Computed values

Formula  Case  Functional  Remark  Result
MoBr₂ on Mo(321)  -  r2SCAN+rVV10//rev-vdW-DF2  the same calculation in rev-vdW-DF2 missed its lab check; some starts fell apart, so it may be short-lived  formation energy referenced to solid Mo and gas-phase HBr and H₂ -4.65 eV
substitutional F at the O site in low-density amorphous InGaZnO₄ (ρ = 5.24 g/cm³)  at an O site originally bonded to Ga at 1.81 Å, Ga at 1.86 Å, Zn at 2.00 Å, Fermi level at the conduction band minimum, against ½F2 and ½O2  DD-PBE0  a learned potential made the glass; not checked against measurements; one site in one model  defect formation energy, q = +1 -0.52 eV; defect formation energy, q = -1 -0.34 eV
one F atom replacing one O atom in amorphous In-Ga oxide (In:Ga atomic ratio 1:5)  at an O site originally bonded to Ga at 1.85 Å, Ga at 1.90 Å, Ga at 1.91 Å, Fermi level at the conduction band minimum, against ½F2 and ½O2  r2SCAN  a learned potential made the glass; not checked against measurements; one site in one model  defect formation energy, q = +1 0.44 eV; defect formation energy, q = -1 0.93 eV
BH2 adsorbed on Rh(111) precovered with 7.0 Cl per nm²  1.01 nm² cell  rev-vdW-DF2  this method missed its lab check on clean surfaces  energy of formation from BH₃(g) and H₂(g) -1.54 eV; ΔE_ads relative to the clean surface (positive = weaker adsorption) 0.75 eV
O-precovered Ir(211) (3.7 O per nm²) with adsorbed CH₂CHCH₂  1.09 nm² cell  r2SCAN+rVV10//rev-vdW-DF2  the same calculation in rev-vdW-DF2 missed its lab check on clean surfaces  energy of formation from CH₄(g) and H₂(g) 1.75 eV; ΔE_ads relative to the clean surface (positive = weaker adsorption) 0.92 eV
NiI on Ni(111)  -  r2SCAN+rVV10//rev-vdW-DF2  the same calculation in rev-vdW-DF2 missed its lab check  formation energy referenced to solid Ni and gas-phase HI and H₂ -1.07 eV
cyclo-C(CH₂CH₂)CHCHCHCH adsorbed on Ru(10-11)  -  rev-vdW-DF2  this method missed its lab check  energy of formation from CH₄(g) and H₂(g) 4.61 eV
Cu(CH3C(O)CHC(CH2)O) adsorbed on Al-terminated θ-CuAl2(001)  -  rev-vdW-DF2  this method missed its lab check  formation energy relative to Cu(s), CH₄(g), H₂O(g) and H₂(g) 3.77 eV
F occupying the oxygen site in amorphous 10:1:1 In-Ga-Zn oxide  at an O site originally bonded to Ga at 1.84 Å, In at 2.04 Å, In at 2.14 Å, Fermi level at the conduction band minimum, against ½F2 and ½O2  HSE06  a learned potential made the glass; not checked against measurements; one site in one model  defect formation energy, q = +1 -0.99 eV
C adatom on Al-terminated RuAl(100)  -  optB88-vdW//rev-vdW-DF2  the same calculation in rev-vdW-DF2 missed its lab check  energy of formation from CH₄(g) and H₂(g) 2.47 eV
peroxy linkage formed by self-trapped holes (charge state +2) in an amorphous oxide of In and Zn in the atomic ratio 2:1  mean over sites at the top of the valence band, Fermi level at the conduction band minimum, against the perfect film  DD-PBE0  a learned potential made the glass; not checked against measurements, and a related check on crystals missed  defect formation energy, q = +2 2.77 eV
O vacancy near the interfaces of HfO₂ over SiO₂ on Si(001)  2.2 Å into the amorphous SiO2 from interface 1, the upper (001) face of Si against SiO2, at a site bonded to 2 Si, Fermi level at the VBM of Si, against O2 molecules  HSE06  one site in one model; not checked against measurements  formation energy (q = 0) 5.46 eV
interstitial N₂ molecule in a-InGaZnO of composition In:Ga:Zn = 4:1:1  at a site beside a void where it rests at charge 0 as an N2 molecule, with N bonded to no metal, and N bonded to no metal, Fermi level at the conduction band minimum, against N2 gas  r2SCAN  a learned potential made the glass; not checked against measurements; without dispersion; one site in one model  defect formation energy, q = 0 1.08 eV
nitrogen substituting for oxygen in amorphous In₂O₃  at an O site originally bonded to In at 2.12 Å, In at 2.15 Å, In at 2.17 Å, In at 2.47 Å, Fermi level at the conduction band minimum, against ½N2 and ½O2  r2SCAN  a learned potential made the glass; not checked against measurements, and a related check on crystals missed; one site in one model  defect formation energy, q = -1 4.43 eV
CH₃C(CH)CH₃ adsorbed on the Al-terminated (110) surface of γ-TiAl  -  optB88-vdW//rev-vdW-DF2  the same calculation in rev-vdW-DF2 missed its lab check  energy of formation from CH₄(g) and H₂(g) 3.00 eV
CH3CH2CHC adsorbed on Ni/Si-terminated NiSi(010) (axes b < a < c)  -  RPBE//rev-vdW-DF2  the same calculation in rev-vdW-DF2 missed its lab check  energy of formation from CH₄(g) and H₂(g) 3.99 eV
interstitial O in amorphous In-Ga-Zn oxide (In:Ga:Zn = 2:3:1)  at a site where it rests at charge 0 as a peroxide ion, with O bonded to Ga at 1.89 Å, In at 2.37 Å, and O bonded to Ga at 1.94 Å, In at 2.20 Å, Fermi level at the conduction band minimum, against ½O2  r2SCAN  a learned potential made the glass; not checked against measurements, and a related check on crystals missed; one site in one model  defect formation energy, q = 0 0.84 eV; defect formation energy, q = -2 -0.64 eV
O_i near the a-SiO₂/a-InGaZnO₄ interface  1.1 Å into the amorphous InGaZnO4 from interface 2, bonded to 3 In at charge +2, bonded to 1 Ga + 2 Zn at charge -2, Fermi level at the VBM of amorphous InGaZnO4, against O2 molecules  HSE06  one site in one model; not checked against measurements  formation energy (q = -1) 2.90 eV
CH₂OH on Co(0001)  -  optB88-vdW//rev-vdW-DF2  the same calculation in rev-vdW-DF2 missed its lab check  E_f [CH₄(g)/H₂O(g)/H₂(g) reference] 1.20 eV
COH* on Al/Sc-terminated Al₃Sc(111)  -  r2SCAN+rVV10//rev-vdW-DF2  the same calculation in rev-vdW-DF2 missed its lab check  E_f [CH₄(g)/H₂O(g)/H₂(g) reference] 2.37 eV
O vacancy near the interface of monoclinic-phase HfO₂(001) on an amorphous SiO₂ layer  1.9 Å into the amorphous SiO2 from interface 2, at a site bonded to 2 Si, Fermi level at the VBM of monoclinic HfO2, against O2 molecules  HSE06  one site in one model; not checked against measurements  formation energy (q = +1) 4.08 eV; formation energy (q = 0) 5.13 eV
interstitial F in amorphous In-Ga-Zn oxide (In:Ga:Zn = 1:3:2)  at a site where it rests at charge -1 as a fluoride ion, with F bonded to In at 2.24 Å, Ga at 2.26 Å, Fermi level at the conduction band minimum, against ½F2  DD-PBE0  a learned potential made the glass; not checked against measurements; one site in one model  defect formation energy, q = -1 -3.98 eV
interstitial F in non-crystalline In-Zn oxide of metal ratio In:Zn = 1:3  mean over 4 sites with 2 Zn around the defect's anion, Fermi level at the conduction band minimum, against ½F2  HSE06  a learned potential made the glass; not checked against measurements  defect formation energy, q = -1 -2.55 eV
Mo/N-terminated β-Mo₂N(001) with adsorbed Mo(NH₃)(CO)₄  -  rev-vdW-DF2  this method missed its lab check  formation energy (reference states: Mo(s), CH₄(g), H₂O(g), NH₃(g), H₂(g)) 3.43 eV